Calculated properties

Crystal; Symmetry; Method; Average Drude plasma frequency [eV]
AlFeTa; Cmcm, No. 63; r2SCAN, from the Fermi surface; 1.64
Ru2Si2Th; I4/mmm, No. 139; r2SCAN, from the Fermi surface; 4.50
ordered Fe2Ga0.5Al2.5; Pmmm, No. 47; r2SCAN, from the Fermi surface; 2.22
ReRh; Pnma, No. 62; r2SCAN, from the Fermi surface; 4.12